Computed values

gamma-BiB3O6 (space group P21/c)
functional: DFT (r2SCAN)
oxygen 2p occupation number per atom: 4.9
mean energy of the filled oxygen 2p states measured from the valence band edge: -3.52 eV